Formula  Space group  Case  Theory  Result
GaIn3N4  P-4m2, #115  neutral In vacancy (VIn) (site 1 of 2), 32 atoms/cell  HISS  computed widest gap near the Fermi level 1.088 eV; computed gap between filled and empty levels 1.088 eV; net spin moment of the cell 3 μB; largest spin moment on one atom 0.767 μB
(001) MnSe2O5 surface  C2/c, #15  10.2 Å thick film  PBEsol  largest spin moment on one atom 4.223 μB
RuSe2 (ruthenium diselenide)  C2/m, #12  two-dimensional crystal, layer count 1  HSE06+D3  electron affinity 4.2 eV
(110) Tl2Se5 surface  C2/m, #12  12.3 Å thick film  GLLB-SC  computed smallest direct gap 1.698 eV